At the DFT-PBEsol level, KHSe₃ (100) (#2) (6.3 Å film) shows a distance between the film's outermost nuclei of 4.526 Å and a shortest distance between two atoms of 1.525 Å.
At the optB88-vdW level, RuLa₂CaO₆ (#14) shows a largest spin moment on one atom of 1.375 μB.
According to r2SCAN+SOC, a neutral B interstitial in YCu11Zn (P-1) (26-atom cell) has a density of states within about 0.4 eV of the Fermi level of 0.391 states/eV per atom.
According to SG4, the point defect Cl_F in SnNa₂F₆ (#162) (1 in 36) (remark: doubtful: it includes the strain energy of another functional's geometry) has a substitution energy of 2.37 eV.
At the rMS-RPBEl level, Ga₂Sc₂La (100) (#139) (4.4 Å film) (remark: doubtful: it includes the strain energy of another functional's geometry) shows a surface energy of 1.10 J/m².
According to DFT-r2SCAN, Sb substituting for Cu in chalcopyrite CuAlS2 (I-42d) (1 in 10) has a lattice constant a of 5.356 Å, a lattice constant c of 10.56 Å and a change in volume per atom of 3.157 %.
At the DFT-r2SCAN level, the neutral point defect Siᵢ in Ir₄Y₂GeSi₃ (#115) (30-atom cell) shows a largest shift of a host atom of 0.496 Å.
According to DFT (LDA), WTa₂ (10-11) (#164) (9.2 Å film) (remark: doubtful: it includes the strain energy of another functional's geometry) has a surface energy of 3.64 J/m².
At the DFT-PBEsol level, the point defect Ga_Ge in PtIrBa₂Ge (#129) (12.5% Ga) shows a density of states within about 0.4 eV of the Fermi level of 0.372 states/eV per atom.
At the DFT-r2SCAN level, SnCu₄ (#125) shows a density of states within about 0.4 eV of the Fermi level of 0.284 states/eV per atom.
According to DFT-PBEsol, the point defect Li_Cu in CuRh₂Zr (#225) (1 in 8) has a density of states within about 0.4 eV of the Fermi level of 0.661 states/eV per atom.
At the DFT-HSE06 level, the point defect Cu_Co in Al₃Co₂ (#139) (1 in 10) shows a density of states within about 0.4 eV of the Fermi level of 0.153 states/eV per atom, a spin polarisation near the Fermi level of 34.51 %, a net spin moment of the cell of 7.518 μB and a largest spin moment on one atom of 1.279 μB.